formula & space group & case & functional & remark & result \\
\hline
ordered W$_{0.25}$Mo$_{0.75}$Te$_{0.25}$S$_{1.75}$ & Pm & - & PBE+D3(BJ) & - & D$_{calc}$ 6.155 g/cm^3; average distance from each atom to its closest neighbor 2.432 Å; lattice parameter a 5.793 Å; cell length b 3.193 Å; c-axis length 12.12 Å; angle β between the conventional lattice vectors a and c 97.67 deg \\
IrCuAl$_{4}$ (100) & I422 & 6.1 Å thick film & GGA-PBE & - & D(E) averaged from about 0.2 eV below to about 0.2 eV above E$_{F}$ 0.400 states/eV per atom \\
ordered K$_{0.5}$Na$_{0.5}$Ta$_{0.5}$Nb$_{0.5}$O$_{3}$ & F$\bar{4}$3m & - & GGA-PBEsol & doubtful: the cell and its end members may not have kept one structure & mixing energy relative to K$_{2}$TaNbO$_{6}$ and Na$_{2}$TaNbO$_{6}$ in the Fm$\bar{3}$m structure 1.774 meV per atom \\
Cu$_{2}$HfP$_{2}$ (0001) & P$\bar{3}$m1 & 18.3 Å thick film & SevenNet-0 (machine-learned potential) & - & surface energy γ 0.52 J/m² \\